First-principles data

| formula | symmetry | theory | E<sub>form</sub> [eV per atom] |
|---|---|---|---|
| CdAuHo | P-62m | r²SCAN | -0.74 |